Simulation summary

- (100) Ta₃W₂Mo₃ surface (space group #71), d_slab = 4.8 Å: BLYP (remark: doubtful: it includes the strain energy of another functional's geometry) surface energy σ 3.02 J m-2
- (101) Sr₄SnP surface (space group #123), d_slab = 8.7 Å: SevenNet-0 (machine-learned potential) surface energy σ 0.26 J m-2
- (101̄0) Sr₂Pt₃Zn₆ surface (space group #189), d_slab = 6.7 Å: r²SCAN+SOC (remark: doubtful: it includes the strain energy of another functional's geometry) surface energy σ 0.97 J m-2
- (101̄0) Zr₃PdAu₂Zn₃ surface (space group #189), d_slab = 12.9 Å: HSE06 hybrid DFT (remark: doubtful: it includes the strain energy of another functional's geometry) surface energy σ 1.91 J m-2
- (100) WPt₂Ni surface (space group #139), d_slab = 5.7 Å: HSE06 hybrid DFT (remark: doubtful: it includes the strain energy of another functional's geometry) surface energy σ 2.88 J m-2
- (0001) ZrZn₃ surface (space group #194), d_slab = 4.3 Å: DFT (PBEsol) surface energy σ 1.52 J m-2
- (001) Ti₆CrGa₅ surface (space group #71), d_slab = 6.0 Å: DFT-LDA (remark: doubtful: it includes the strain energy of another functional's geometry) surface energy σ 2.00 J m-2
- (112̄0) ordered Ga₀.₂Al₀.₈As₀.₂Sb₀.₈ surface (space group #160), d_slab = 8.6 Å: r²SCAN+D3(BJ) (remark: doubtful: it includes the strain energy of another functional's geometry) surface energy σ 0.73 J m-2